First-principles data

We ran HSE06 hybrid DFT on the (001) monazite-type SrSeO4 surface (3.5 Å film) and found that its γ_surf is 0.34 J/m².

When an atomically thin sheet of CdCl2-type CdBr2 (5 layers) is calculated with r²SCAN+D3(BJ), the mean nearest-neighbor separation is 2.787 angstrom, the geometric thickness (center to center of the outermost atoms) is 28.49 angstrom and the mean interlayer d-spacing is 6.335 angstrom.

We ran HSE06 hybrid DFT on Co7Ti4Ge6 (#229) and found that its DOS within ~0.4 eV of E_F is 0.623 states/eV per atom.

When HgLi2SiSe4 (#121) is calculated with DFT (PBEsol), the electron band mass is 0.16 m_e.

We ran r2SCAN meta-GGA on CoRh2IrZr4 (#6) and found that its cell volume per atom is 17.7 A^3/atom.

When the (11-20) surface of CsIBr2 (R-3m) (16.1 Å film) is calculated with rev-vdW-DF2, the ionisation energy is 5.96 eV.

We ran r²SCAN+SOC on the (110) surface of Pt8Pd (I4/mmm) (5.9 Å film) and found that its calculated bandgap is 0.00 eV.

When AlScBa3O6 (#63) is calculated with r2SCAN meta-GGA, the cell volume per atom is 15.7 A^3/atom.

We ran HSE06 hybrid DFT on the (11-20) ZnCaSbH surface (#166) (4.3 Å film) and found that its calculated smallest direct gap is 2.474 eV.

When K2ZnF4 (I4/mmm) is calculated with HSE06 hybrid DFT, the calculated bandgap is 6.73 eV.

When the (110) Ni2PtFeMn2 surface (#99) (5.8 Å film) is calculated with r2SCAN meta-GGA, the mean nearest-neighbor separation is 2.475 angstrom, the film thickness measured between the outermost atomic centers is 4.225 angstrom and the smallest interatomic separation is 2.306 angstrom.

When NiPd5GeSi2 (#38) is calculated with MACE-MPA-0 (machine-learned potential), the G_H is 42.90 GPa, the polycrystalline Young's modulus (Hill) is 118.0 GPa, the Voigt-Reuss-Hill Poisson ratio ν_VRH is 0.376, the polycrystalline longitudinal sound velocity is 4.820 km s⁻¹, the polycrystalline transverse sound velocity is 2.150 km s⁻¹ and the Debye temperature Θ_D from the average sound velocity is 297.5 K.

When the (110) surface of KBaHgSb (F-43m) (11.6 Å film) is calculated with HSE06 hybrid DFT, the calculated bandgap is 1.17 eV.

We ran DFT (PBEsol) on Sn4Mn4Y2La (#71) and found that its bulk modulus is 71 GPa.

We ran r²SCAN+D4 on TlK2PO4 (#44) and found that its formation energy is -2.16 eV per atom.

When YbSb2O4Cl (#123) is calculated with r2SCAN meta-GGA, the DOS within ~0.4 eV of E_F is 0.321 states/eV per atom.